1. Ag-Cu compound Ag2Cu (space group P4/nmm, #129), Ag-site Pd (PdAg) (13-fold site), on 1 of 16 sublattice sites: HSE06 energy of substitution -0.6 eV
2. La-Ir compound La2Ir, (10-10)-oriented film, thickness of about 11 Å, with substitution of the outermost La by Lu: PBEsol mean nearest-neighbor separation 2.712 angstrom, thickness d from the bottommost to the topmost atom 8.675 angstrom, shortest interatomic distance between a substituted site and the remainder of the film 2.639 angstrom
3. Au3TaS4 (gold tantalum sulfide) (space group P-43m, #215): PBEsol Δn (n_e − n_o) 0.000
4. Ba-Sc-Au compound BaScAu (space group P4/nmm, #129): BEEF-vdW mean density of states in a window of roughly ±0.2 eV centred on E_F 1.494 states/eV per atom
5. TiCu8 (space group I4/mmm): LDA mean density of states in a window of roughly ±0.2 eV centred on E_F 0.728 states/eV per atom
6. Ga4PSb3 (space group R3m, #160): SG4 mean density of states in a window of roughly ±0.4 eV centred on E_F 0.059 states/eV per atom
7. Mg-Ag-Cu compound Mg5Ag4Cu (space group P4/mmm, #123), neutral vacancy on the Mg sublattice (VMg) (site 3 of 3), 40-atom supercell, elemental reference states: PBEsol (remark: doubtful) formation energy 1.7 eV
8. Ca3PClIBr (space group Pmmm, #47): HSE06 mean atomic volume 30 Å³/atom
9. Zr-Rh-Sn compound Zr6RhSn (space group Pm-3, #200): rVV10 mean density of states in a window of roughly ±0.4 eV centred on E_F 1.160 states/eV per atom
10. WSnS4 (tungsten tin sulfide) (space group Pmmn, #59), 2D form, 4-layer: optB86b-vdW mean density of states in a window of roughly ±0.2 eV centred on E_F 0.327 states/eV per atom
11. double perovskite Ca2FeOsO6 (010) surface, film 5.5 angstroms in thickness: PBEsol (remark: doubtful) largest local spin magnetic moment μ_spin 3.033 Bohr magnetons
12. Ir3PtGa4 (space group P4/mmm), neutral Ga-on-Pt antisite, 32-atom cell: N12 mean density of states in a window of roughly ±0.4 eV centred on E_F 0.334 states/eV per atom
13. Zn8S5Te3 (space group Cm), Al substituting for Zn (site 6 of 8), 12.5% Al: r2SCAN cell length b 4.127 angstrom, c-axis lattice parameter 6.843 angstrom, average bond length at the dopant site (4 nearest neighbors) 2.453 angstrom, change in cell volume per atom 1.593 %
14. stannite Cu2ZnSiTe4 (space group I-42m, #121), Zn-site Ir (IrZn), on 1 of 4 sublattice sites: r2SCAN+D3(BJ)-ATM theoretical energy of the lowest unoccupied state relative to the highest occupied state 0.000 eV
15. MgCrF6 (magnesium chromium fluoride) (space group P312, #149), (11-20) surface, film 4.8 angstroms in thickness: PBEsol largest local spin magnetic moment μ_spin 1.610 Bohr magnetons
16. FeSeS (space group P213, #198): rMS-RPBEl theoretical widest gap in the density of states around E_F 0.743 eV, theoretical energy of the lowest unoccupied state relative to the highest occupied state 0.743 eV
17. Ca2Ga2O5 (calcium gallium oxide) (space group Ima2, #46), Ca-site Mn (MnCa), on 1 of 8 sublattice sites: PBEsol total magnetic moment per cell 5 Bohr magnetons, largest local spin magnetic moment μ_spin 4.207 Bohr magnetons
18. V-W-Mo-Ru compound VWMoRu (space group F-43m, #216): mBEEF mean density of states in a window of roughly ±0.4 eV centred on E_F 0.944 states/eV per atom
19. chalcopyrite CuGaSe2 (space group I-42d), V substituting for Cu, 1 in 10: DSH total magnetic moment per cell 4 Bohr magnetons, largest local spin magnetic moment μ_spin 2.613 Bohr magnetons
20. Sc4HfN4 (scandium hafnium nitride) (space group R-3m, #166): HSE06 mean density of states in a window of roughly ±0.4 eV centred on E_F 0.295 states/eV per atom
21. Nb2Se (space group P4/nmm), sheet, 1 layer: r2SCAN+D3(BJ) E_vac − E_F 4.0 eV
22. PuRu (space group Pm-3m), (110) surface, 9.4 Å film: mBEEF (remark: doubtful) E_vac − E_F 3.1 eV
23. Al2PAs (space group R3m, #160), neutral As-on-P antisite defect (AsP) (site 3 of 4), 48-atom supercell, elemental reference states: SevenNet-0 (machine-learned potential) formation energy 0.3 eV
24. wurtzite gallium mononitride, N-site Cl (ClN), dopant: Cl, 5.56%: r2SCAN a-axis lattice constant 3.234 angstrom, c-axis lattice parameter 5.310 angstrom, average bond length at the dopant site (4 nearest neighbors) 2.445 angstrom, change in cell volume per atom 5.716 %